DFT results

Crystal, System, Method, Remark, "Lowest principal value of the elastic dipole (positive if it expands the crystal) (charge -3, Fermi level at the valence band top) [eV]", "Middle principal value of the elastic dipole (positive if it expands the crystal) (charge -3, Fermi level at the valence band top) [eV]", "Highest principal value of the elastic dipole (positive if it expands the crystal) (charge -3, Fermi level at the valence band top) [eV]"
monoclinic HfO2, "Ba_Hf-F_i complex, in its lowest form at each charge", DFT-r2SCAN, not checked against measurements, 27.7, 30.4, 41.4